Q: What does r²SCAN+D3(BJ) give for AlB7N8 (Cm) (under 4 GPa pressure)?
A: The CBM effective mass is 1.52 m₀.